Calculated properties

Calculations on the (110) surface of RuRhAl2 (Fm-3m) (10.5 Å film) with PBEsol yield an electron work function of 4.81 eV.
Calculations on YScPd$_2$Ga$_2$ (11$\bar{2}$0) (No. 164) (8.8 Å thick) with WC yield an electron work function of 3.81 eV.
With HISS, we obtain for TaMn$_2$Si (110) (No. 225) (6.2 Å thick) (remark: doubtful) an electron work function of 4.61 eV.
Calculations on AuCoS$_2$ (10$\bar{1}$0) (No. 166) (5.7 Å thick) with LDA+U yield an electron work function of 5.55 eV.
Calculations on the (110) surface of HfNbMnCo (F-43m) (4.3 Å film) with r²SCAN yield an electron work function of 4.14 eV.
Calculations on Mg$_2$CuAl (0001) (No. 194) (12.6 Å thick) with HSEsol (remark: doubtful) yield an electron work function of 2.84 eV.
Calculations on the (100) surface of Zr2Co2Sn (P4/mbm) (14.2 Å film) with HSE06 yield an electron work function of 3.21 eV.
With optB88-vdW, we obtain for WAu (110) (No. 221) (9.0 Å thick) an electron work function of 5.06 eV.
Calculations on TaRuCo$_2$ (100) (No. 139) (3.7 Å thick) with v2-sregTM (remark: doubtful) yield an electron work function of 4.22 eV.
Calculations on SrLaCu$_2$Sb$_2$ (11$\bar{2}$0) (No. 164) (6.6 Å thick) with HSE06 yield an electron work function of 3.21 eV.
With LDA, we obtain for the (110) surface of MnRh2Al (Fm-3m) (8.4 Å film) an electron work function of 4.80 eV.
With MS-PBEl, we obtain for the (11-20) surface of HgP2 (Cm) (6.7 Å film) an electron work function of 4.73 eV.
Calculations on the (110) surface of MoFe2Al (Fm-3m) (8.2 Å film) with r²SCAN (remark: not the ground state; doubtful) yield an electron work function of 4.55 eV.
Calculations on Sr$_8$RhAu$_2$ (010) (No. 12) (9.6 Å thick) with rev-vdW-DF2 yield an electron work function of 2.67 eV.
With r2SCAN+rVV10, we obtain for the (100) surface of PbTe3 (P4/nmm) (11.2 Å film) an electron work function of 4.44 eV.
Calculations on the (100) surface of La3Pd (Pnma) (3.6 Å film) with HISS yield an electron work function of 2.95 eV.
With PBEsol, we obtain for the (001) surface of PtSbAs (P21/c) (9.4 Å film) an electron work function of 4.87 eV.
Calculations on the (001) surface of Pd4Te (P-421c) (11.5 Å film) with HSE06 yield an electron work function of 4.84 eV.
Calculations on rutile-type ruthenium oxide (110) (12.6 Å thick) with HSEsol yield an electron work function of 6.01 eV. Measurements on RuO2 (tetragonal, P42/mnm) find a work function of 5.2 eV.
With rev-vdW-DF2, we obtain for Nb$_2$W$_8$Mo (100) (No. 12) (15.6 Å thick) an electron work function of 4.13 eV.
With r²SCAN, we obtain for a film, in (010) orientation, of Ta$_3$Mo$_2$Rh (thickness ≈ 13 Å, indexed as {110} in the underlying cubic cell) an electron work function of 4.81 eV.
With r²SCAN, we obtain for WPt$_5$ (100) (No. 65) (7.8 Å thick) an electron work function of 5.38 eV.
Calculations on the (010) surface of Sn5BiSe6 (C2/m) (18.6 Å film) with r2SCAN+SOC yield an electron work function of 3.96 eV.
Calculations on a film, in (10$\bar{1}$0) orientation, of Sr$_2$RhGa$_6$ (≈10-Å-thick layer, indices in the ordered crystal's lattice basis) with r²SCAN yield an electron work function of 2.71 eV.